Calculated properties

Formula & Space group & System & Method & Remark & Result \\
\hline
rutile SnO$_{2}$(110) bearing terminal and bridging OH at 4.7 and 4.7 nm⁻² respectively & - & surface O atom (bonded to H and Sn, and to Ga of the adsorbate; donating an H bond to O; 0.1 Å above the adsorbate-free surface's top heavy atom) beside the adsorbed product of the step O-GaMe2* + H2O → O-GaMe(OH)* + CH4 (earlier: GaMe3 binds at O-H and loses Me as CH4), adsorbate coverage of 0.78 per nm² & PBEsol ΔSCF on r2SCAN+rVV10 geometries & its lab check passed, but had no case like this; the product may have lower forms & O 1s binding energy (referenced to the vacuum level of the adsorbate-free surface, calibrated to one measured line) 537.37 eV; binding energy offset of the oxygen 1s photoemission peak from the substrate's own peak 1.43 eV \\
clean (110) surface of InAs & - & etch step *InCl2 + Cl2(g) → *InCl2-Cl + Cl (on 1 As) (Cl2 splitting its Cl-Cl bond; once the site has reacted with 2 Cl2), 1.57 nm² surface cell & r2SCAN+rVV10 & not checked against measurements; a higher saddle may lie on the way; a lower path may exist; other bonds change too; the product isn't quite the equation's; the saddle covers only a later part of the step; the saddle covers only part of the step; the saddle may be that of another motion & reverse reaction barrier 1.76 eV \\
the reaction SiH3Cl* → SiH2Cl* + H* on Si-terminated CoSi2(111) precovered with 6.3 CH2CHCH2 per nm² & - & 1.12 nm² cell & optB88-vdW//rev-vdW-DF2 & the same calculation in rev-vdW-DF2 missed its lab check on clean surfaces' barriers; the surface itself rearranges; the barrier may be too high, as the path starts above the reactants' lowest state; the layer rearranges into a higher form than its reference, and a lower one may exist; the search may have missed a lower arrangement of the layer; a lower path may have been missed; DFT didn't follow the whole path & forward barrier E$_{a}$,fwd, referenced to the adsorbed reactant 2.16 eV \\
α-cristobalite SiO$_{2}$(101) with 4.9 Q³ silanols/nm² & - & Mo atom (in a molecule with no bond to the surface; bonded to 4 N) of intact adsorbed Mo(NMe2)4, adsorbate coverage of 0.61 per nm² & r2SCAN ΔSCF on r2SCAN+rVV10 geometries & not checked against measurements; less sure for a transition metal in a compound & core-level Mo 3d5/2 binding-energy shift (relative to Mo bonded to 4 N in gaseous Mo(NMe2)4) 0.22 eV; initial-state part of the Mo 3d5/2 shift (relative to Mo bonded to 4 N in gaseous Mo(NMe2)4) 0.76 eV; final-state (screening) part of the Mo 3d5/2 shift (relative to Mo bonded to 4 N in gaseous Mo(NMe2)4) -0.54 eV \\
Ni$_{2}$Si & Pnma & vacancy-mediated migration of magnesium, Ni sublattice, paired with V_Ni, lattice parameters b < a < c, rich limits at the elemental references or the onset of spontaneous vacancy formation, other compounds not considered & PBEsol on r2SCAN geometries & the same calculation in r2SCAN missed its lab check; diffusion in real samples may be far faster & Q with thermal equilibrium vacancies (Ni-rich limit) 2.52 eV; Q with thermal equilibrium vacancies (Si-rich limit) 1.59 eV \\
the gas-phase ligand exchange ReF6 + BH3 → ReHF5 + BH2F & - & - & r2SCAN-D4//ωB97X-D3(BJ) & not checked against measurements; strong spin-orbit coupling is left out & transition-state enthalpy at 298 K relative to the separated reactants, doublet path, step 2 of 2 -32.6 kJ/mol \\
GaAs & - & tungsten substituting for gallium, charge 0, spin 1/2, about D2d symmetry, nucleus: Ga with 4 As at 2.45 to 2.47 Å, 4.02 Å from the atom with the most spin, mean of 8 alike & r2SCAN on HSE06 geometries & the ground state is unsure; the isotropic part lacks core polarization; in a test radical the isotropic part was over 25% off the all-electron value & isotropic hyperfine parameter a(⁶⁹Ga) 8.96 MHz; Ga-69 dipolar hyperfine constant A$_{dip}$ (A∥ = A$_{iso}$ + 2A_dip) 1.72 MHz \\
Si(100)-(2×1), with one OH and one H on each dimer, and every OH on the same side of the row & - & band of the Mo-O stretch of O bonded to Mo and Si (mixed with the Si-O stretch of O bonded to Mo and Si; one mode per cell) at the reacting site after the step O-H* + MoO2Cl2 → O-MoO2Cl* + HCl, 1.2 nm² cell & r2SCAN+rVV10 & the product may have lower forms & mean length of the bonds involved in the stretch 1.862 angstrom; Cartesian interatomic force constant along the bond 21.8 eV/Å²; band composition (share of the assigned motion) 48 % \\
gaseous WF5Cl & - & name: chloropentafluorotungsten & G0W0@ωB97X-D3(BJ)//ωB97X-D3(BJ) & not checked against measurements & binding energy of the occupied level numbered 13 from the HOMO, degenerate sets counted once 37.2 eV; binding energy of the occupied level numbered 14 from the HOMO, degenerate sets counted once 38.1 eV \\
polar orthorhombic (Pca21) HfO$_{2}$ with Y on 6.25% of the cation sites and compensating vacancies on 1.56% of the O sites & - & in-plane cell vectors of the polar phase's (001) plane scaled by +3% biaxial strain, own orientation of lowest energy, one special quasi-random Hf$_{30}$Y$_{2}$O$_{63}$ cell & r2SCAN+rVV10 & - & mean Bader net atomic charge on yttrium 2.25 e; mean Bader net atomic charge on hafnium 2.73 e; mean Bader net atomic charge on oxygen -1.37 e \\
[Cr(C$_{3}$H$_{2}$O$_{4}$)(H$_{2}$O)$_{4}$]⁺(aq) + C$_{3}$H$_{2}$O$_{4}$²⁻(aq) ⇌ [Cr(C$_{3}$H$_{2}$O$_{4}$)$_{2}$(H$_{2}$O)$_{2}$]⁻(aq) + 2 H$_{2}$O & - & ligand, in any protonation state: malonate & r2SCAN-D4/SMD//B3LYP-D4 with no outer waters & the same calculation in ωB97M-V/SMD missed its lab check; the method's mean absolute error on like measurements is 10.1 log units & log10 K$_{assoc}$ at T = 25 °C 21.1 \\
substitutional tungsten impurity at the Σ5 (210)[001] symmetric tilt grain boundary in face-centered cubic copper & - & 1 W/(0.14 nm² GB), tension ⊥ GB, T = 0 K, fixed lateral cell, 30-site bicrystal, min. width 3.6 Å, GB–GB distance 12 Å, ε vs. clean bicrystal length, tension > 0 & DFT (PBEsol) & - & tensile stress at 0% strain -4.2 GPa; tensile stress at 3% strain 2.9 GPa; tensile stress at 6% strain 8.9 GPa; tensile stress at 9% strain 13.6 GPa; tensile stress at 12% strain 17.2 GPa; tensile stress at 15% strain 19.8 GPa \\
Ta substituting for Al at the Σ3 (111)[1-10] symmetric tilt grain boundary in CsCl-type IrAl & - & one solute atom per 0.62 nm² & DFT (PBEsol) & not checked against measurements; the fracture surfaces are metastable & ΔW$_{sep}$ per solute atom (Rice-Wang), solute at the most stable site of either fracture surface, negative for embrittlement 0.41 eV \\
TiSi & Pnma & indium substituting for titanium, chemical potentials bounded by the elemental phases or spontaneous vacancy formation, competing compounds not considered & optB86b-vdW on r2SCAN geometries & not checked against measurements & In impurity formation energy in the Ti-rich limit, referenced to bulk In 4.15 eV; In impurity formation energy in the Si-rich limit, referenced to bulk In 2.61 eV \\
β-Si$_{3}$N$_{4}$(10$\bar{1}$0) surface with 4.5 NH$_{2}$ groups and 4.5 NH groups per nm² & - & etch step (*N)Si(OH)3 + H2O(g) → *NH + Si(OH)4(g) (H2O breaking the last Si-N back bond; once the site has reacted with 2 H2O; the site also has a dative bond to *NH2), 1.32 nm² surface cell & r2SCAN+rVV10 & - & slab valence band maximum (VBM) including surface states, relative to vacuum, before reaction -5.02 eV; vacuum-referenced lowest unoccupied eigenvalue of the slab prior to the step -0.95 eV; E$_{HOMO}$ − E$_{vac}$ of the slab (after the step, any gaseous product desorbed) -4.82 eV; E$_{LUMO}$ of the reacted slab (E$_{vac}$ = 0, any gas product removed) -0.76 eV \\
TiSi2 & Fddd & Ir on Si's site, rich limits set by the pure elements or spontaneous vacancies, ignoring other compounds & r2SCAN meta-GGA & not checked against measurements & Ir impurity formation energy in the Ti-rich limit, referenced to bulk Ir 0.09 eV; Ir impurity formation energy in the Si-rich limit, referenced to bulk Ir 0.88 eV \\